Computed values

| Formula | Space group | Case | Functional | Remark | Result |
|---|---|---|---|---|---|
| In3PAs2 | #8 | neutral In self-interstitial, 36-atom simulation cell, with respect to the elemental phases | r²SCAN | doubtful | energy of formation 2.34 eV |
| Y3ZnGa2 | #164 | - | PET-MAD-S 1.6 (machine-learned potential) | without LO-TO splitting | maximum zone-center phonon frequency (no LO-TO splitting) 164 1/cm |
| Ti3W4 | R-3m | (0001) surface, 19.0 Å film | GGA-PBEsol | - | mean density of states in a window of roughly ±0.2 eV centred on EF 0.919 states/eV per atom |
| LaCu3Ga4 | #123 | neutral Ga vacancy, 32-atom simulation cell, with respect to the elemental phases | r2SCAN+SOC | doubtful: it includes the strain energy of another functional's geometry | energy of formation 1.63 eV |